Computed values

InAl3PSb3 [R3m, No. 160]; MS2 (remark: doubtful: it includes the strain energy of another functional's geometry); enthalpy of formation: -0.24 eV atom⁻¹
Al3Se3S [R-3m]; TM; enthalpy of formation: -0.75 eV atom⁻¹
SrAs [C2/m, No. 12]; HSE06 (remark: doubtful: it includes the strain energy of another functional's geometry); enthalpy of formation: -0.99 eV atom⁻¹
Y3Rh2AuIn3 [P-62m, No. 189]; r2SCAN; enthalpy of formation: -0.84 eV atom⁻¹
Zn2SiO4 phase II; LDA (remark: doubtful: it includes the strain energy of another functional's geometry); enthalpy of formation: -2.34 eV atom⁻¹; vs lab value: Zn2SiO4 (phenakite type, R-3): formation enthalpy = -1636.8 kJ/mol
Pu2Pt2Ge [P4/mbm, No. 127]; PET-OMat-S (machine-learned potential) (remark: not the ground state); enthalpy of formation: -0.78 eV atom⁻¹
Rh3Co2 [R-3m]; optPBE-vdW; enthalpy of formation: 0.06 eV atom⁻¹
RuN4 [P-1, No. 2]; PBEsol; enthalpy of formation: 0.45 eV atom⁻¹
Fe6Co2MnNi [I4mm, No. 107], I4mm configuration, 57% heteroatomic pairs; PBEsol; enthalpy of formation: 0.04 eV atom⁻¹
CoAl8 [I4/mmm, No. 139]; PET-OMat-S (machine-learned potential); enthalpy of formation: -0.09 eV atom⁻¹
NbCo4Al [F-43m, No. 216]; PET-OMat-S (machine-learned potential); enthalpy of formation: -0.24 eV atom⁻¹
LiAgC2N2 [R-3m, No. 166]; PET-MAD-S 1.6 (machine-learned potential); enthalpy of formation: -0.05 eV atom⁻¹
Na2HI [P4/mmm, No. 123]; PBEsol+D3; enthalpy of formation: -0.71 eV atom⁻¹
HfNb2Cr2N5 [Imm2, No. 44]; MACE-MPA-0 (machine-learned potential); enthalpy of formation: -0.88 eV atom⁻¹
LaCd2SiN [Cmcm]; LDA (remark: doubtful: it includes the strain energy of another functional's geometry); enthalpy of formation: -0.34 eV atom⁻¹
Ti3TaCo4Cu4 [Pmm2, No. 25]; r2SCAN (remark: doubtful: it includes the strain energy of another functional's geometry); enthalpy of formation: 0.02 eV atom⁻¹